{"formula": "the reaction Ti(N(CH3)2)2Cl2* → Ti(N(CH3)2)Cl2* + N(CH3)2* on Al-terminated γ-TiAl(110) precovered with 7.3 Cl per nm²", "case": "1.37 nm² cell", "xc": "optB88-vdW//rev-vdW-DF2", "remark": "the same calculation in rev-vdW-DF2 missed its lab check on clean surfaces' barriers; the surface itself rearranges; the layer rearranges into a lower form than its reference; the layer has a lower arrangement that the search missed; counts from the reactant's rearranged layer; the top may be too high, as its layer is in a higher form than the reactant's; the search may have missed a lower arrangement of the layer; may include a further rebuilding of the surface; the layer is metastable", "activation barrier from the adsorbed reactant [eV]": 1.00}
{"formula": "grain boundary diffusion of Ar along the Σ5 (210)[001] symmetric tilt grain boundary in fcc Rh", "xc": "RPBE", "remark": "the same calculation in r2SCAN missed its lab check; may depend on the cell's width", "migration barrier of the Ar interstitial or interstitialcy (along [1-20]) [eV]": 1.26}
{"formula": "gaseous Ir(iPr-amd)(CO)2", "case": "name: dicarbonyl(N,N'-diisopropylacetamidinato)iridium", "xc": "G0W0@ωB97X-D3(BJ)//ωB97X-D3(BJ)", "remark": "not checked against measurements", "binding energy of occupied level 25 (counted from the highest, with levels of like energy grouped) [eV]": 17.1, "binding energy of occupied level 26 (counted from the highest, with levels of like energy grouped) [eV]": 17.7, "binding energy of occupied level 27 (counted from the highest, with levels of like energy grouped) [eV]": 18.5, "binding energy of occupied level 28 (counted from the highest, with levels of like energy grouped) [eV]": 18.9, "binding energy of occupied level 29 (counted from the highest, with levels of like energy grouped) [eV]": 18.9, "binding energy of occupied level 30 (counted from the highest, with levels of like energy grouped) [eV]": 20.4}
{"formula": "the aqueous cleavage of the Si-Ge bond of Si(OH)3-Ge(SiH3)3 (a cluster model of SiGe) by HF", "case": "3 further explicit waters, etchant at 1 mol/L, associative path", "xc": "LC-ωPBE-D3(BJ)/SMD//B3LYP-D4", "remark": "this method missed its lab check; ωB97M-V's barriers for Ge and SiGe are far above those from measured etch rates", "Gibbs energy barrier at 25 °C (largest rise from the reactants or any minimum reached first) [kJ/mol]": 57.9, "log10 of the Eyring rate per bond in s⁻¹ (25 °C, 1 mol/L of etchant)": 2.7}
{"formula": "zinc-blende gallium(III) phosphide", "sg": "F4̄3m", "case": "antimony-on-gallium substitution (Sb_Ga), total magnetic moment 0 μB for q = 0 and 1 μB for q = -1", "xc": "HISS", "remark": "this method missed its lab check", "transition level above valence band (0/-1) [eV]": 2.40, "transition level below conduction band (0/-1) [eV]": 0.14}
{"formula": "gaseous GeCl2(NEtMe)", "case": "name: dichloro(ethylmethylamido)germanium", "xc": "binary-encounter-Bethe (BEB) theory on G0W0 levels//ωB97X-D3(BJ)", "remark": "not checked against measurements", "total electron-impact ionization cross section at 70 eV [Å²]": 21.5, "total electron-impact ionization cross section at 100 eV [Å²]": 20.7, "total electron-impact ionization cross section at 200 eV [Å²]": 16.0, "total electron-impact ionization cross section at 500 eV [Å²]": 9.18, "total electron-impact ionization cross section at 1000 eV [Å²]": 5.51}
{"formula": "reaction Si2H6* → 2 SiH3* on Ni-terminated δ-Ni2Si(100) (axes b < a < c) precovered with 5.7 Cl per nm²", "case": "A = 1.05 nm²", "xc": "harmonic transition-state theory on optB88-vdW//rev-vdW-DF2", "remark": "the same calculation in rev-vdW-DF2 missed its lab check on clean surfaces' barriers; a lower path, on which other bonds change too, may exist", "log10 of the backward rate constant in s⁻¹ (300 °C, per site at unit coverages)": -6.7, "log10 of the reaction probability per collision from the gas (300 °C, if the layer doesn't block it)": -2.4}
{"formula": "zinc-blende gallium(III) arsenide", "case": "magnesium–vacancy complex (Mg_Ga–V_As), charge +1, spin 1/2, about C3v symmetry, nucleus: As with 4 Ga at 2.44 to 2.47 Å, 6.01 Å from the atom with the most spin, mean of 3 alike", "xc": "PBEsol on HSE06 geometries", "remark": "this charge is never the stable one; not fully relaxed; the isotropic part lacks core polarization; in a test radical the isotropic part was over 25% off the all-electron value", "isotropic ⁷⁵As hyperfine coupling a [MHz]": 8.18, "axial ⁷⁵As hyperfine coupling b (A∥ = a + 2b) [MHz]": 3.40}
{"formula": "amorphous ternary oxide containing gallium and zinc in a mole ratio of 1 to 1", "case": "O atom (bonded to 2 Ga and 1 Zn; 3.11 Å from the defect) at an O vacancy (charge +2; the missing O was bonded to 2 Ga and 2 Zn; nearest metals Ga at 2.2 Å, Zn at 2.4 Å, Zn at 2.5 Å, Ga at 2.6 Å and Ga at 3.2 Å)", "xc": "r²SCAN", "remark": "such values missed their lab check; a learned potential made the glass", "quadrupole coupling C_Q of ¹⁷O [MHz]": 5.06, "field-gradient asymmetry η": 0.39}
{"formula": "fluorine-passivated Si(100)-2×1 surface with a single F on every dimer atom", "case": "surface F atom (bonded to Si, and to Zr of the adsorbate; level with the adsorbate-free surface's top heavy atom; one of 2 alike) beside intact adsorbed ZrCl4, adsorbed at an areal density of 0.85/nm²", "xc": "r2SCAN on r2SCAN+rVV10 geometries", "remark": "at best metastable, as a reacted form is lower", "Bader charge of F (ground state) [e]": -0.88, "Bader charge of F (with the core hole, counting its charge) [e]": -0.09}
{"formula": "nitrogen substituting for oxygen near the interface of amorphous Al₂O₃ on amorphous InGa₃Zn₂O₈", "case": "2.5 Å from interface 1 on the amorphous InGa₃Zn₂O₈ side", "xc": "r²SCAN", "remark": "one site in one model; a metastable level in HSE06; the glass itself may hold the carrier; the same calculation in HSE06 missed its lab check", "transition level above valence band of amorphous InGa3Zn2O8 (0/-1) [eV]": 0.79}
{"formula": "zincite (zinc(II) oxide)", "case": "lithium–vacancy complex (Li_Zn–V_O), charge 0, spin 1/2, about Cs symmetry, nucleus: Zn with 3 O at 1.93 to 1.94 Å, 3.27 Å from the atom with the most spin", "xc": "DD-PBE0 on HSE06 geometries", "remark": "this charge is never the stable one", "quadrupole coupling eQVzz/h of ⁶⁷Zn [MHz]": 42.0, "net spin on the atom (in its Voronoi cell) [electrons]": 0.177}
{"formula": "O interstitial in an amorphous In-Ga mixed oxide (In:Ga = 1:1 by moles of metal)", "case": "site whose q = 0 relaxed structure is a peroxide, cation distances 2.00 Å (Ga) and 2.16 Å (In) for one O, 2.22, 2.34 and 2.53 Å (all In) for the other", "xc": "HISS", "remark": "a learned potential made the glass; not checked against measurements, and a related check on crystals missed; a single hole may be bound too weakly; one site in one model; includes a lasting rearrangement of the glass", "transition level below conduction band (-1/-2) [eV]": 2.43, "transition level above valence band (-1/-2) [eV]": 1.29}
{"formula": "additional F atom in a-Ta₅₀C₂₅N₂₅", "case": "in one cell, at the highest saddle of the easiest endless path, with nearby atoms Ta 2.10, Ta 2.16, N 2.23, N 2.25, Ta 2.40, Ta 2.57 Å away, without zero-point energy", "xc": "RPBE on rescaled r2SCAN geometries", "remark": "not checked against measurements; an unconverged hop may be higher; for H in metallic glasses such barriers are mostly above the measured ones; a learned potential made the glass", "activation energy of permeation (per atom, from F2 gas) [eV]": -0.42}
{"formula": "hexagonal lanthana", "sg": "P3̄m1", "case": "hafnium–hydrogen complex (Hf_La–Hᵢ), charge -1, spin 1/2, about Cs symmetry, nucleus: La with 7 O at 2.36 to 2.84 Å, 3.86 Å from the atom with the most spin", "xc": "r2SCAN on HSE06 geometries", "remark": "a lower, rearranged state exists; the cell is far too small for this state", "net spin on the atom (in its Voronoi cell) [electrons]": 0.063}
{"formula": "amorphous In-Ga oxide (In:Ga = 2:1)", "case": "In atom (bonded to 5 O; 3.79 Å from the defect) at interstitial H (charge -1; as H on metal; nearest metals Ga at 1.6 Å, In at 2.1 Å, Ga at 3.0 Å, Ga at 3.1 Å and Ga at 3.4 Å)", "xc": "r²SCAN", "remark": "not checked against measurements; a learned potential made the glass; usually not the lowest form at this charge; without the cell's charged background, about 0.2 eV higher per unit of positive charge; with the core hole its sign may differ", "initial-state In 1s binding-energy shift (relative to its element's mean in the defect-free film) [eV]": -0.03, "initial-state In 1s binding-energy shift (relative to the same atom without the defect) [eV]": -0.04}
{"formula": "reaction Ru(CH3)Cp(CO)2* → Ru(CH2)Cp(CO)2* + H* on Ru(0001) precovered with 10.1 O per nm²", "case": "A = 1.59 nm²", "xc": "harmonic transition-state theory on optB88-vdW//rev-vdW-DF2", "remark": "the same calculation in rev-vdW-DF2 missed its lab check on clean surfaces' barriers; any barrier to entering the layer is left out; may be too fast, as any rise to the separated fragments isn't counted", "log10 of the reaction probability per collision from the gas (300 °C, if the layer doesn't block it)": -5.8}
{"formula": "a shorted capacitor of wurtzite Al0.67Sc0.33N (0001) between Mo(110) electrodes", "case": "8 cation planes thick, ordered alloy with zigzag chains of the rarer cation, bcc Mo strained to fit the film, abrupt single-domain model, with 1/3 N removed for each outermost cation at its top interface, polarized toward the top interface", "xc": "r2SCAN+rVV10", "remark": "not checked against measurements", "out-of-plane polarization in the film's middle as a share of the bulk's [%]": 101}
{"formula": "h-boron nitride", "sg": "P6₃/mmc", "case": "nitrogen–vacancy complex (N_B–V_B), at the measured lattice, charge +2, C2v symmetry, atom: one of the defect's two N, with 2 N as neighbours", "xc": "r²SCAN", "remark": "the defect's name may not fit its relaxed structure", "on-site force constant (stiffest axis, with all other atoms held) [eV/Å²]": 48.9, "on-site force constant (middle axis, with all other atoms held) [eV/Å²]": 34.5, "on-site force constant (softest axis, with all other atoms held) [eV/Å²]": 5.29}
{"formula": "aqueous-phase HCl attack that cleaves the Al–O bond of the Al-silicate model cluster Al(OH)₂(H₂O)-OSi(OH)₃", "case": "microsolvated by 3 additional H2O, c(preassociated etchant) = 1 mol/L, entering ligand first adds to the metal center", "xc": "LC-ωPBE-D3(BJ)/SMD//B3LYP-D4", "remark": "this method missed its lab check; includes the metal's uptake of water; the metal may hold too few waters; forms with a further bridge, which can be much lower, were left out", "Gibbs energy of the reactant complex relative to the separated reactants (25 °C) [kJ/mol]": -43.1}
{"formula": "reaction Al(acac)(CH3)* → Al(acac)* + CH3* on Al-terminated NiAl(100)", "case": "acac: acetylacetonate", "xc": "rev-vdW-DF2", "remark": "this method missed its lab check", "activation barrier from the adsorbed reactant [eV]": 1.27}
{"formula": "amorphous phase of As₂Se₃", "case": "reaction Se-Se + H2O → Se-OH + H-Se of one molecule with one Se-Se bond, at a representative 2.36 Å bond whose attacked Se binds 1 Se and 1 As and whose leaving Se binds 1 Se and 1 As at 108° to the bond", "xc": "r2SCAN+rVV10", "remark": "a learned potential made the glass; the highest of 2 saddles", "zero-point correction to the transition-state energy (relative to the free gas and the empty glass) [eV]": -0.08}
{"formula": "OH-terminated α-cristobalite SiO₂(101) with 4.9 single Si-OH groups per nm²", "case": "band of the O-H stretch of weakly hydrogen-bonded OH bonded to Si (the higher in wavenumber of 2 such; 3 modes per cell) at the reacting site before the step O-H* + HfBr4 → O-HfBr3* + HBr, simulation cell of 1.6 nm²", "xc": "r2SCAN+rVV10", "remark": "such values missed their lab check in r2SCAN+rVV10", "harmonic wavenumber (intensity-weighted mean) [cm-1]": 3772, "harmonic wavenumber with D in place of H [cm-1]": 2747}
{"formula": "Sn(CH₃)₄ + CH₃C(O)OH → Sn(CH₃C(O)O)(CH₃)₃ + CH₄ (protonolysis, gas phase)", "xc": "ωB97M-V//ωB97X-D3(BJ)", "Eckart tunneling factor at the highest transition state (100 °C)": 2.9, "Eckart tunneling factor at the highest transition state (200 °C)": 1.9, "Eckart tunneling factor at the highest transition state (300 °C)": 1.5, "Eckart tunneling factor at the highest transition state (400 °C)": 1.3}
{"formula": "the first transition state in the aqueous cleavage of the Ge-Ge bond of GeH2(OH)-GeH3 (a cluster model of germanium) by water (helped by H3PO4)", "case": "3 further explicit waters, etchant at 1 mol/L, direct path with no adduct; at this point: Ge-O forms, Ge-Ge breaks and H transfer", "xc": "B3LYP-D4/C-PCM", "Ge-Ge distance (bond to the leaving group) [Å]": 3.339, "magnitude of the imaginary frequency [cm-1]": 64, "Ge-O distance (forming bond) [Å]": 1.839, "angle between the forming bond and the bond to the leaving group [degrees]": 172}
{"formula": "bare rutile TiO2(110)", "case": "ordered monolayer of the carboxylic acid C13H10O2 (R-COOH → RCOO* + H*, R = biphenyl-4-yl, H* on a surface anion), 5.23 molecules per nm², 2 per cell", "xc": "r2SCAN+rVV10 on rev-vdW-DF2 geometries", "remark": "not checked against measurements; sensitive to the slab's thickness; not every molecule is bonded to the surface; protons moved, so the layer isn't quite the equation's product", "reaction energy per molecule (from the uncoated surface and the gas, negative if favourable) [eV]": -2.20}
{"formula": "oxidation of the Ge-Ge bond in the GeH₂(OH)-GeH₃ cluster (a model for germanium) by H₂O₂ in the presence of HCl in aqueous medium", "case": "stepwise oxidation by 1 molar preassociated etchant with 3 added explicit waters", "xc": "ωB97M-V/C-PCM//B3LYP-D4", "remark": "this method missed its lab check; the change with temperature is unreliable; probably too high, as this functional overestimates saddles with a long O-O bond; ωB97M-V's barriers for Ge and SiGe are far above those from measured etch rates", "log10 of the Eyring rate per bond in s⁻¹ (80 °C, 1 mol/L of preassociated etchant)": -3.9}
{"formula": "elementary step HI_ad → H_ad + I_ad on the Mo(110) surface in the presence of 4.5 coadsorbed N(CH₃)₂ per nm²", "case": "A = 1.12 nm²", "xc": "rev-vdW-DF2", "remark": "the layer rearranges into a higher form than its reference, and a lower one may exist; the saddle is mainly another motion than the bond's breaking", "I-H distance in the transition state (breaking bond) [Å]": 1.70, "magnitude of the transition state's imaginary frequency (rigid slab) [cm-1]": 644, "net Bader charge on the adsorbate in the transition state [e]": -0.06, "zero-point correction to the forward barrier [eV]": 0.00}
{"formula": "SnS₂ monolayer on a polar CuBiP₂S₆ monolayer", "case": "SnS₂ on the polar layer's Cu-free face, √3×√3 on 1×1 cells twisted by 30°, polar layer strained to fit with its dipole pointing away from the interface", "xc": "HSE06 on r2SCAN+rVV10 geometries", "remark": "not checked against measurements", "valence band offset (SnS2's edge minus the polar layer's) [eV]": -0.585, "valence band edge of SnS2 relative to the vacuum below the polar layer [eV]": -7.105, "conduction band offset (SnS2's edge minus the polar layer's) [eV]": -1.017, "conduction band edge of SnS2 relative to the vacuum below the polar layer [eV]": -4.617}
{"formula": "diffusion of subsurface O toward the Cu(111) surface", "case": "3 O adatoms per cell (5.9 per nm²), the least tightly bound one going from its lowest-energy absorbed state 2.15–4.3 Å deep to the lowest-energy one up to 2.15 Å deep, the rest staying on the surface", "xc": "r2SCAN+rVV10 on rescaled rev-vdW-DF2 geometries", "remark": "not checked against measurements; metastable, as a structure with another adatom moved lies lower; a lower minimum on the inner side makes the barrier from there higher; the saddle leads to a state with another adatom moved", "overall barrier (without zero-point energy) [eV]": 0.59}
{"formula": "the reaction HfNI3* → HfI3* + N* on Hf/N-terminated HfN(100)", "xc": "optB88-vdW//rev-vdW-DF2", "remark": "this method puts whole depositions too far uphill", "reaction energy (each species adsorbed separately) [eV]": 2.80}
{"formula": "Nb2N", "sg": "P-31m", "case": "interstitial Sn", "xc": "RPBE on r2SCAN geometries", "remark": "not checked against measurements; a lower, disordered structure isn't counted; it pushes an atom of N off its site", "solution energy (against bulk Sn) [eV]": 8.21}